{"compound": "NiMn(PO4)2", "space_group": "P21/m", "method": "r2SCAN+U", "electron band mass [mₑ]": 2.50}
{"compound": "Rb2C3O3N3H", "space_group": "Cmcm", "method": "r²SCAN", "electron band mass [mₑ]": 3.30}
{"compound": "Na3Ac2(BO3)3", "space_group": "Amm2", "method": "r²SCAN", "electron band mass [mₑ]": 0.53}
{"compound": "FeSi-type RuGe", "method": "r²SCAN", "electron band mass [mₑ]": 2.00}